DFT results

formula & space group & case & method & remark & result \\
\hline
kesterite Cu2BeSnSe4 & - & T = 600 K & DFT (r2SCAN) & - & lattice thermal conductivity along the a axis 2.8 W/(m K); phonon thermal conductivity along b 2.8 W/(m K); phonon thermal conductivity parallel to c 2.9 W/(m K) \\
Ca2ZnBiN & P4/mmm & T = 600 K & DFT (r2SCAN) & metallic, and in good metals electrons carry most of the heat; the lattice part leaves out scattering by electrons, so may be too high & lattice thermal conductivity 1.9 W/(m K); κ_lat without phonon-isotope scattering 1.9 W/(m K); phonon thermal conductivity κ_ph in grains of size 100 nm 1.6 W/(m K); lattice thermal diffusivity 0.95 mm²/s; constant-volume heat capacity 1.97 MJ/(m³ K); heat-capacity-weighted anharmonic linewidth-to-frequency ratio in percent 6.8 \\
SrNiP2O7 & P2_1/c & T = 600 K & r2SCAN+U & - & lattice thermal conductivity 1.5 W/(m K); κ_lat without phonon-isotope scattering 1.5 W/(m K); phonon thermal conductivity κ_ph in grains of size 100 nm 1.4 W/(m K); lattice thermal diffusivity 0.52 mm²/s; constant-volume heat capacity 2.86 MJ/(m³ K); heat-capacity-weighted anharmonic linewidth-to-frequency ratio in percent 4.1 \\
CuCd2GaSe4 & I-42m & T = 300 K & r2SCAN+rVV10 & - & lattice thermal conductivity along the a axis 3.9 W/(m K); phonon thermal conductivity along b 3.9 W/(m K); phonon thermal conductivity parallel to c 3.3 W/(m K) \\
Rb2Mn3S4 & Ibam & T = 300 K & r2SCAN+rVV10 & - & lattice thermal conductivity 1.9 W/(m K); κ_lat without phonon-isotope scattering 1.9 W/(m K); phonon thermal conductivity κ_ph in grains of size 100 nm 1.5 W/(m K); lattice thermal diffusivity 1.2 mm²/s; constant-volume heat capacity 1.60 MJ/(m³ K); heat-capacity-weighted anharmonic linewidth-to-frequency ratio in percent 1.6 \\
Sr2CoSi2O7 & P-42_1m & T = 600 K & r2SCAN+U & - & lattice thermal conductivity along the a axis 1.4 W/(m K); phonon thermal conductivity along b 1.4 W/(m K); phonon thermal conductivity parallel to c 1.1 W/(m K) \\
Yb(SeO3)Cl & Pnma & T = 300 K & DFT (r2SCAN) & - & lattice thermal conductivity 1.8 W/(m K); κ_lat without phonon-isotope scattering 1.8 W/(m K); phonon thermal conductivity κ_ph in grains of size 100 nm 1.5 W/(m K); lattice thermal diffusivity 0.94 mm²/s; constant-volume heat capacity 1.87 MJ/(m³ K); heat-capacity-weighted anharmonic linewidth-to-frequency ratio in percent 3.6 \\
Nb2Se & C2/m & T = 600 K & DFT (r2SCAN) & metallic, and in good metals electrons carry most of the heat; by r2SCAN, their part is 6.7 W/(m K) at 300 K; the lattice part leaves out scattering by electrons, so may be too high & lattice thermal conductivity 3.4 W/(m K); κ_lat without phonon-isotope scattering 3.5 W/(m K); phonon thermal conductivity κ_ph in grains of size 100 nm 2.8 W/(m K); lattice thermal diffusivity 1.6 mm²/s; constant-volume heat capacity 2.17 MJ/(m³ K); heat-capacity-weighted anharmonic linewidth-to-frequency ratio in percent 1.2 \\